Computed values

compound  space group  functional  result
cubic Fe2GeN4  #227  optB88-vdW  electronic DOS in a window of about ±0.4 eV centered on the Fermi energy 0.534 states/eV per atom; DOS spin polarization near EF -56.48 %; maximum site-projected spin moment 1.716 μ_B
Cd2STe  R3m  PET-OMat-S (machine-learned potential)  lowest zone-center optical phonon frequency (negative if imaginary) 28.81 cm^-1